First-principles data

crystal & symmetry & functional & result \\
\hline
monoclinic CsKAuP & P2$_1$/m & r2SCAN+rVV10 shifted to the HSE06 gap & calculated onset above band gap 0.32 eV; onset of direct absorption at 10 per μm 2.38 eV; direct absorption at 589 nm 2.1 per μm; efficiency of an ideal solar cell 0.5 μm thick by direct absorption 24.8 % \\
orthorhombic NaLiPu$_2$S$_4$ & Cmcm & DFT-r2SCAN & formation energy -1.9 eV/atom \\
orthorhombic PNF$_2$ & Cmc2$_1$ & r2SCAN+rVV10 & field gradient Vzz (F) 17.3 ×10²¹ V/m²; field gradient's asymmetry (F) 0.02 \\
hexagonal Ti$_6$Sb$_2$S & P-62m & DFT-r2SCAN & wavelength (dip in reflectance) 410 nm; reflectance (dip in reflectance) 46 % \\
hexagonal SrIr$_3$Si$_2$ & P6/mmm & DFT-r2SCAN & mean Bader basin volume (Sr) 16.6 Å³; mean Bader basin volume (Ir) 21.3 Å³; mean Bader basin volume (Si) 10.1 Å³ \\
orthorhombic TiV$_3$B$_4$ & Pmm2 & DFT-r2SCAN & mean Bader charge (Ti) 1.40 e; mean Bader charge (V) 1.04 e; mean Bader charge (B) -1.13 e \\
tetragonal CaNi$_2$O$_4$ & I4$_1$/amd & r2SCAN with spin–orbit coupling & spin magnetisation 0.29 T \\
trigonal KLiNpBr$_6$ & P-31c & r2SCAN+rVV10 & formation energy -1.7 eV/atom \\